Calculated properties

HSE gives a Ga vacancy near the amorphous SiO₂/amorphous InGaZnO₄ interface (2.6 Å from interface 1 on the amorphous InGaZnO₄ side) (remark: one site in one model; a metastable level; the glass itself may hold the carrier; includes a wider rearrangement of the stack; this method missed its lab check) an E(0/-1) − E_V, with E_V of amorphous InGaZnO₄ of 0.92 eV and an E(-1/-2) − E_V, with E_V of amorphous InGaZnO₄ of 1.91 eV.

HISS gives near-interface N_O plus F in an a-Al₂O₃/a-InGaZnO₄ stack (6.5 Å from interface 1 on the amorphous InGaZnO₄ side) (remark: one site in one model; a metastable level in HSE06; includes a wider rearrangement of the stack; its depth differs with its charge; the same calculation in HSE06 missed its lab check) an E(+3/+2) − E_V, with E_V of amorphous InGaZnO₄ of 1.94 eV and an E(-1/-2) − E_V, with E_V of amorphous InGaZnO₄ of 2.08 eV.

TASK predicts that C on O's site near the interface of amorphous HfO2 on amorphous InGaZnO4 (3.1 Å into the amorphous InGaZnO4 from interface 1) (remark: one site in one model; one charge is only metastable; the glass itself may hold the carrier; includes a wider rearrangement of the stack; the same calculation in HSE06 missed its lab check) has an E(0/-1) − E_V, with E_V of amorphous InGaZnO₄ of 3.08 eV.